DFT results

## cubic Nb3Ga2C (space group P4132, no. 213), Nb-site vanadium, 1 in 12
SCAN+rVV10 results
computed gap between the highest occupied and lowest unoccupied levels: 0.000 eV